Simulation summary

With DFT (r2SCAN), we obtain for the (01-18) Y2ThO4ClF surface (P-3m1) a surface energy of 0.54 J/m².